DFT results

Task: estimate the r2SCAN result for C on Si's site next to Te on Si's site in diamond cubic Si in Fd-3m (charge 0) (remark: such values missed their lab check; one k-point can split like atoms by about 0.3 eV; the frozen core may make Si's shifts 10 to 20% too large).
Answer: initial-state Si 2p BE shift vs. the perfect crystal (avg. of 3 atoms, 2.5 Å from defect center) 0.19 eV, Si 2p binding energy shift relative to defect-free bulk in the initial-state approximation (single atom 3.4 Å from the defect centre) 0.57 eV, initial-state Si 2p BE shift vs. the perfect crystal (avg. of 2 atoms, 3.5 Å from defect center) 0.54 eV, initial-state Si 2p BE shift vs. the perfect crystal (avg. of 5 atoms, 3.8 Å from defect center) 0.05 eV and initial-state Si 2p BE shift vs. the perfect crystal (avg. of 3 atoms, 4.6 Å from defect center) -0.25 eV